According to BLYP, cubic TiTaFePt (F-43m, cubic) has a DOS near E<sub>F</sub> (about ±0.2 eV) of 1.240 states/eV per atom, an avg. Fermi velocity v<sub>F</sub> of 2.944 10⁵ m/s, an electron spin polarization in an energy window around E<sub>F</sub> of -2.79 % and a maximum local spin moment of 1.673 Bohr magnetons.

At the EAM (force field) level, orthorhombic Co<sub>5</sub>CuTi<sub>6</sub> (Cmmm, orthorhombic) ((100)-plane biaxial strain: +2%) shows a mean atomic volume of 14.6 Å3/atom.

At the PET-OMat-S+D3(BJ) (machine-learned potential) level, rhombohedral La<sub>2</sub>SnCl<sub>2</sub> (R-3m, rhombohedral) shows a lowest optical phonon frequency at Γ (imaginary shown as negative) of 72.55 cm-1.

At the DFT-r2SCAN level, rhombohedral ScTlSe<sub>2</sub> (R-3m, rhombohedral) shows a G<sub>H</sub> of 28.22 GPa, an E<sub>Hill</sub> of 70.83 GPa, a C<sub>11</sub> of 87.36 GPa, a C<sub>12</sub> of 25.31 GPa and a C<sub>13</sub> of 30.18 GPa.

At the DFT-PBEsol level, Dy2CuGa (P4/mmm) (-1.5% uniaxial strain along [001]) (remark: not the ground state) shows a DOS near E<sub>F</sub> (about ±0.2 eV) of 4.785 states/eV per atom, an avg. Fermi velocity v<sub>F</sub> of 0.590 10⁵ m/s, an electron spin polarization in an energy window around E<sub>F</sub> of -84.90 %, a maximum local spin moment of 4.676 Bohr magnetons, an elastic strain energy of 0.728 meV/atom and a tension-positive uniaxial stress of -0.746 GPa.

At the DFT-PBEsol level, rhombohedral YSiO (R-3m, rhombohedral) (remark: without LO-TO splitting) shows a maximum zone-center phonon frequency (no LO-TO splitting) of 446 cm-1.

At the DFT (LDA) level, tetragonal MnCoCdSi (P4mm, tetragonal) shows a DOS near E<sub>F</sub> (about ±0.2 eV) of 0.394 states/eV per atom, an avg. Fermi velocity v<sub>F</sub> of 4.110 10⁵ m/s, an electron spin polarization in an energy window around E<sub>F</sub> of 3.79 % and a maximum local spin moment of 2.265 Bohr magnetons.

At the r2SCAN+rVV10 level, monoclinic GeWS<sub>2</sub>Se<sub>2</sub> (C2/m, monoclinic) shows a ⟨d<sub>NN</sub>⟩ (Ge site, 6-fold coordination) of 2.547 Å.